DFT results

Calculations on gaseous PtI2 with PBE0-D3(BJ) (remark: spin-orbit coupling is treated only roughly) yield a central-atom-to-ligand Pt-I distance of 2.443 Å, a partial charge on the central Pt from IAO population analysis of 0.26 e and a net atomic charge of the central platinum atom by Bader partitioning of 0.11 e.